Calculated properties

Formula; Space group; Functional; Result
rhombohedral ZnCuPtBa; R3m; r²SCAN; "states at the Fermi level per eV per atom of its element (Ba 5d) 0.55; states at the Fermi level per eV per atom of its element (Pt 5d) 0.22; states at the Fermi level per eV per atom of its element (Cu 3d) 0.089; states at the Fermi level per eV per atom of its element (Zn 3d) 0.011"
tetragonal Ga2IrRuSr; I-4m2; r²SCAN; "states at the Fermi level per eV per atom of its element (Sr 4d) 0.12; states at the Fermi level per eV per atom of its element (Ru 4d) 1.35; states at the Fermi level per eV per atom of its element (Ir 5d) 0.66; states at the Fermi level per eV per atom of its element (Ga 4s) 0.030; states at the Fermi level per eV per atom of its element (Ga 4p) 0.25"